DFT results

Within rev-vdW-DF2//r2SCAN+rVV10, the reaction Zr* + 4 F* + 4 Hacac(g) → Zr vacancy + Zr(acac)4(g) + 4 HF(g) at a top Zr atom (originally bonded to 6 F; already out on the surface, 6.4 Å from its lattice site) on F-terminated m-ZrO2(-111) (18.0 F nm⁻²) (on a reconstructed surface, cell area 1.33 nm²) (remark: r2SCAN+rVV10 missed its lab check on which materials etch; the surface has many rebuilt forms, and lower ones may exist; the surface is metastable, as it has a lower form) is found to have a ΔE_rxn per atom removed (overall reaction) of 2.45 eV.
Within ωB97M-V//r2SCAN+rVV10, the reaction Sn* + 4 F* + Zn(C2H5)2(g) → Sn vacancy + SnF3(C2H5)(g) + ZnF(C2H5)(g) at a top Sn atom (originally bonded to 6 F) on (001) SnF4 surface (cell area 1.65 nm²) (remark: r2SCAN+rVV10 missed its lab check on which materials etch) is found to have a ΔE_rxn per atom removed (overall reaction) of 3.25 eV.